Computed values

Si(110) with each top-layer Si atom bearing one H, reaction Si-H* + MoO2Cl2 → Si-MoO2Cl* + HCl (ligand exchange on a hydrogen-ended surface), slab model with a 1.25 nm² lateral cell by rev-vdW-DF2//r²SCAN+rVV10 (remark: not checked against measurements) => binding energy before reaction (negative if bound) -0.31 eV, energy of reaction between isolated reactants and isolated products 0.78 eV, energy of reaction from isolated reactants to adsorbed products, before any product desorbs 0.61 eV, energy required to desorb the gaseous product 0.17 eV
α-cristobalite SiO2(101) with 4.9 single silanols per nm², etch step F2(g) → F (near the surface, with no covalent bond to it) + F (on the site's own Si), with none of the surface's bonds parted, where F isn't free, but shares its unpaired electron with O, 2.1 Å away (the first reaction of F2 near the Si-O back bond of (*O)3SiF), 1.63 nm² cell by RPBE//r²SCAN+rVV10 (remark: not checked against measurements) => initial-state adsorption energy E_ads (negative values indicate binding) 0.07 eV